Simulation summary

Calculations on a (100) thin film of PdF4 (palladium fluoride) (around 12 angstroms thick, outermost fluorine swapped out for bromine) with HISS (remark: doubtful: this k-mesh is coarse for a metal) yield an ionization energy of 9.06 eV.

With r²SCAN, we obtain for the (001) facet of cubic PtO2 (platinum oxide) (space group No. 205) (film 9.8 angstroms in thickness) an ionization energy of 6.69 eV.

Calculations on the (110) facet of tetragonal ZnBr2 (zinc bromide) (space group No. 122) (film 8.2 angstroms in thickness) with LDA yield an ionization energy of 7.02 eV.

With HSE06, we obtain for the (100) facet of orthorhombic YPdAs (yttrium palladium arsenide) (space group No. 62) (film 10.4 angstroms in thickness) an ionization energy of 2.42 eV.

With r2SCAN+rVV10, we obtain for an atomically thin sheet of ilmenite SnTiO3 (thickness of 2 layers) an ionization energy of 4.92 eV.

With r²SCAN, we obtain for the (11-20) facet of rhombohedral Na4CdAs2 (sodium cadmium arsenide) (space group No. 166) (film 5.1 angstroms in thickness) an ionization energy of 3.25 eV.

With TASK, we obtain for an atomically thin sheet of TiS2 (titanium sulfide) an ionization energy of 5.91 eV.

Calculations on a (100) thin film of Cd2HgTe3 (cadmium mercury telluride) (~14 Å slab cut parallel to the {11-20} planes of the hexagonal parent structure) with PBEsol yield an ionization energy of 5.14 eV.

With HSE06+D3, we obtain for a sheet of Ca2In2S5 (space group P-3m1) (1 layer) an ionization energy of 6.24 eV.

Calculations on the (110) facet of orthorhombic In2S3 (indium sulfide) (space group No. 44) (film 11.2 angstroms in thickness) with HSE06 yield an ionization energy of 7.24 eV.

Calculations on the (001) surface of PbS2 (space group Pnnm) (10.9 Å film) with MS2 yield an ionization energy of 4.34 eV.

Calculations on the tetragonal Ag2GaBO4(100) surface (space group No. 82) (film 9.7 angstroms in thickness) with PBEsol yield an ionization energy of 5.53 eV.